First-principles data

[r2SCAN+rVV10] a free-standing (101) film of 6 cation layers cut from tetragonal (P42/nmc) ZrO2, indexed on a 3.6 × 3.6 × 5.2 Å cell, bare, doped with 1 Y for Zr and 1 interstitial H per 45 Å² cell, dopants in the second cation layer (remark: this method missed its lab check; the doped film is only metastable with the dopants in the middle): energy change on moving Y from the middle of the film to this layer (negative if favorable) = -0.282 eV per Y